Formula  Case  Functional  Remark  Mean Z* of Ca [e]  Mean Z* of Hf [e]  Mean Z* of O [e]
Ca-doped, O-deficient tetragonal HfO2 (P42/nmc) with Ca on 3.12% of cation sites and compensating vacancies on 1.56% of O sites  Hf31CaO63 SQS supercell, one configuration, matched to the polar phase's (111) plane at -3% biaxial strain, own lowest-energy orientation  r2SCAN+rVV10  the tetragonal cell is distorted, and is tetragonal only on average  2.56  5.04  -2.52